DFT results

crystal & space group & case & theory & remark & energy of substitution [eV] \\
\hline
Mo$_{13}$Ti$_{3}$ & Amm2 & Nb incorporated on the Mo sublattice (Nb$_{Mo}$) (site 6 of 7), 1/26 substitution & GGA-PBEsol & - & 0.02 \\
HfPt2S3Se3 & - & Te substituting for S (site 2 of 3) in a sheet, 1 in 9 & PET-OMat-S (machine-learned potential) & - & -0.09 \\
CdMg$_{3}$Te$_{4}$ & P-4m2 & Sb incorporated on the Te sublattice (Sb$_{Te}$) (next to 2 Cd and 2 Mg), 1/16 substitution & AM05 & doubtful: it includes the strain energy of another functional's geometry & 1.97 \\
ZrGa2-type Al$_{2}$Ti & - & Cu incorporated on the Al sublattice (Cu$_{Al}$) (site 3 of 3), 1/24 substitution & DFT-LDA & doubtful: it includes the strain energy of another functional's geometry & 0.49 \\
rock salt InP & Fm-3m & Cl incorporated on the P sublattice (Cl$_{P}$), 1/16 substitution & MACE-MPA-0 (machine-learned potential) & - & -2.01 \\
Heusler AlCo$_{2}$Ti & Fm-3m & Ta incorporated on the Co sublattice (Ta$_{Co}$), 1/16 substitution & r2SCAN meta-GGA & doubtful & 2.64 \\
Ti$_{2}$CaO$_{4}$ & Cmcm & Ta incorporated on the Ti sublattice (Ta$_{Ti}$), 1/12 substitution & vdW-DF-cx & doubtful: it includes the strain energy of another functional's geometry & 2.25 \\
Sn4GeSi3 & Amm2 & Pb substituting for Ge, 1 in 4 & PET-OMAD-S+D3(BJ) (machine-learned potential) & - & 0.78 \\